Simulation summary

With derived from the RPA on formation and cohesion (on PBEsol's orbitals), we obtain for Na2LiBi [P63/mmc] a RPA formation energy per Na atom of -1.08 eV.